DFT results

formula  symmetry  case  theory  remark  result
Cd3HgSn4S4  Cm, monoclinic  -  MN15-L  doubtful: the cells may differ in a second way, such as a distortion that only some of them made, so their differences needn't come from the stated change  density of states within about 0.4 eV of the Fermi level 0.208 states/eV per atom
ScCoAgZn  Imm2, orthorhombic  -  r2SCAN+rVV10  -  density of states within about 0.4 eV of the Fermi level 0.444 states/eV per atom; spin polarisation near the Fermi level 12.61 %; largest spin moment on one atom 1.612 μB
La3Y2LuSb3As3  Cm, monoclinic  -  mBEEF  -  density of states within about 0.4 eV of the Fermi level 0.114 states/eV per atom
Nb6RhAu  Pm-3, cubic  -  HSE12  -  density of states within about 0.4 eV of the Fermi level 0.628 states/eV per atom
Ti6HfNb2In3  Cmmm, orthorhombic  (001)-plane biaxial strain: +2.4%  HSE12+SOC  -  density of states within about 0.4 eV of the Fermi level 0.622 states/eV per atom; energy relative to the unstrained cell 12.17 meV/atom; mean in-plane stress, positive in tension 4.251 GPa
Cd3Cu2ZnO6  C2  -  vdW-DF2  -  density of states within about 0.4 eV of the Fermi level 0.494 states/eV per atom; spin polarisation near the Fermi level -30.76 %; largest spin moment on one atom 0.486 μB
O3-NaTiO2  -  -  LDA  -  density of states within about 0.4 eV of the Fermi level 0.499 states/eV per atom
Ca2Zn4Al3Ga  C222, orthorhombic  -  r2SCAN  -  density of states within about 0.4 eV of the Fermi level 0.327 states/eV per atom; shear modulus (Hill average) 41.68 GPa; Young's modulus (Hill average) 103.9 GPa; highest zone-centre vibration of the computed cell 291.4 cm⁻¹; energy of mixing from CaZn2Al2 and CaZn2Ga2 in the I4/mmm structure -0.936 meV/atom; Poisson's ratio (Hill average) 0.246
Ca5NbO6  C2/m, monoclinic  -  r2SCAN+D3(BJ)-ATM  doubtful: a missing or small moment may come from starting with too little spin, or none  density of states within about 0.4 eV of the Fermi level 0.502 states/eV per atom
PbSi5C4Ge2  P3m1, trigonal  -  vdW-DF-cx  -  density of states within about 0.4 eV of the Fermi level 0.160 states/eV per atom
ordered Mo0.5W0.5Pt4  P4/m, tetragonal  -  LAK  -  density of states within about 0.4 eV of the Fermi level 0.838 states/eV per atom; energy of mixing from MoPt4 and WPt4 in the I4/m structure 0.092 meV/atom
Zr3Sc3Ru2Au4  I4/mmm  -  r2SCAN  -  density of states within about 0.4 eV of the Fermi level 0.718 states/eV per atom; shear modulus (Hill average) 44.96 GPa; Young's modulus (Hill average) 122.1 GPa; elastic constant C11 201.2 GPa; elastic constant C12 111.0 GPa; elastic constant C13 118.2 GPa
Ga3P3Te4Se2  P-1  -  HSE06  -  density of states within about 0.4 eV of the Fermi level 0.252 states/eV per atom
Y4Ti4Ga3Ge  I4mm, tetragonal  -  HSE06  -  density of states within about 0.4 eV of the Fermi level 0.599 states/eV per atom; spin polarisation near the Fermi level -13.06 %; largest spin moment on one atom 0.882 μB
Ti2CuAg3  P-6m2  -  PBEsol  -  density of states within about 0.4 eV of the Fermi level 0.761 states/eV per atom; shear modulus (Hill average) 46.57 GPa; Young's modulus (Hill average) 125.4 GPa; highest zone-centre vibration of the computed cell 228.9 cm⁻¹; energy of mixing from TiCu2 and TiAg2 in the P6/mmm structure 33.01 meV/atom; Poisson's ratio (Hill average) 0.346
Cr10MnCu  C2/m, monoclinic  -  r2SCAN  doubtful  density of states within about 0.4 eV of the Fermi level 0.361 states/eV per atom; spin polarisation near the Fermi level -38.13 %; largest spin moment on one atom 3.308 μB; energy of mixing from Cr5Cu and Cr5Mn in the Cmmm structure -152.2 meV/atom
Ti2CoAl8  P4/mmm  -  r2SCAN  -  density of states within about 0.4 eV of the Fermi level 0.432 states/eV per atom
MnNi2CuN  P4/mmm, tetragonal  -  optB86b-vdW  not the ground state  density of states within about 0.4 eV of the Fermi level 0.784 states/eV per atom; spin polarisation near the Fermi level -16.18 %; largest spin moment on one atom 3.127 μB
MgAgAl  Imma  -  r2SCAN  -  density of states within about 0.4 eV of the Fermi level 0.243 states/eV per atom; highest zone-centre vibration of the computed cell 409.2 cm⁻¹
NiRhSi4  P4/mmm  -  HSE03  doubtful  density of states within about 0.4 eV of the Fermi level 0.196 states/eV per atom
Ir10CoNi  I4/mmm  -  r2SCAN  -  density of states within about 0.4 eV of the Fermi level 0.918 states/eV per atom; spin polarisation near the Fermi level -0.07 %; largest spin moment on one atom 2.121 μB
SrCeHg2  P4/mmm, tetragonal  -  PBEsol  -  density of states within about 0.4 eV of the Fermi level 2.699 states/eV per atom; spin polarisation near the Fermi level 58.18 %; largest spin moment on one atom 0.848 μB
MoRu3  Pm-3m, cubic  -  r2SCAN  -  density of states within about 0.4 eV of the Fermi level 0.895 states/eV per atom; highest zone-centre vibration of the computed cell 227.2 cm⁻¹
Hf2ZnN  C2/m, monoclinic  -  HSE12s  -  density of states within about 0.4 eV of the Fermi level 0.310 states/eV per atom